First-principles data

With r2SCAN meta-GGA, we obtain for cubic WMn4Ru (No. 216) a W 5d orbital occupancy per atom of 5.1, a centroid of the occupied W 5d PDOS (EF = 0) of -2.76 eV, a Mn 3d orbital occupancy per atom of 5.8, a centroid of the occupied Mn 3d PDOS (EF = 0) of -2.76 eV, a Ru 4d orbital occupancy per atom of 7.3 and a centroid of the occupied Ru 4d PDOS (EF = 0) of -2.84 eV.